When gaseous SiHCl2Br (name: bromodichlorosilane) is calculated with ωB97X-D3(BJ), the smallest Cl–Si–H valence angle is 109 deg and the θ$_{max}$(Cl–Si–H) is 110 deg.